Simulation summary

formula & space group & system & method & result \\
\hline
YCu₄Ge₂(211) surface & P4₂/mnm & - & the study of adsorption in HSE06 (starting from r2SCAN's structures) & hydrogen adsorption energy calculated with the HSE06 hybrid functional -0.395 eV; CO adsorption energy (HSE06) -0.67 eV; HSE06 adsorption energy of H relative to that of CO 0.28 eV \\
Ca2Ni2Cu & Immm & (001) surface & the study of adsorption in HSE06 (starting from r2SCAN's structures) & hydrogen adsorption energy calculated with the HSE06 hybrid functional -0.77 eV; CO adsorption energy (HSE06) -2.146 eV; HSE06 adsorption energy of H relative to that of CO 1.37 eV \\
Rb2NiO2 & I4/mmm & (110) surface & the study of adsorption in HSE06 (starting from r2SCAN's structures) & hydrogen adsorption energy calculated with the HSE06 hybrid functional -0.44 eV \\